crystal	case	functional	remark	result
formation of HCl and Si(NH2)(SiH3)3 from NH3 and SiCl(SiH3)3 in aqueous solution	undissociated molecules at 1 mol/L in pure water, no explicit solvent	ωB97M-V/SMD//B3LYP-D4	checked against only a few measurements	Gibbs free energy of reaction at 25 °C 57.0 kJ mol⁻¹; reaction energy (electronic, no ZPE or thermal corrections) 62.2 kJ mol⁻¹
reaction SiN(CH3)2* → N(CH3)2* + Si* on Si-terminated C49-TiSi2(021) (axes a < c < b)	-	harmonic transition-state theory on r2SCAN+rVV10//rev-vdW-DF2	the same calculation in rev-vdW-DF2 missed its lab check on barriers	lg(k_fwd/s⁻¹) at 200 °C 3.5; lg(k_fwd/s⁻¹) at 300 °C 5.0; lg(k_fwd/s⁻¹) at 400 °C 6.0; log₁₀(k_−1/s⁻¹), reverse step, per site with θ = 1 for each reacting adsorbate, T = 300 °C 5.3
cyclo[CH(SiCl3)CHCHCHCH] adsorbed on Sc/Si-terminated ScSi(010) (axes c < a < b)	-	detailed balance with unit sticking on r2SCAN+rVV10//rev-vdW-DF2	the same calculation in rev-vdW-DF2 missed its lab check on binding energies; some starts fell apart, so it may be short-lived	log10(kd/s⁻¹) for desorption at 200 °C -2.3; log10(kd/s⁻¹) for desorption at 300 °C 1.2; log10(kd/s⁻¹) for desorption at 400 °C 3.6
orthorhombic Ni3Sb	averaged over orientations, single crystal with fully diffuse surfaces, with the a axis shorter than b	RPBE + a Boltzmann size-effect model	not checked against measurements; its bulk resistivity comes from a calculation that missed its lab check	295 K resistivity of a 5 nm-thick film 24.8 μΩ cm; 295 K resistivity of a 10 nm-thick film 19.9 μΩ cm; 295 K resistivity of a 20 nm-thick film 17.4 μΩ cm; 295 K resistivity of a 50 nm-thick film 16.0 μΩ cm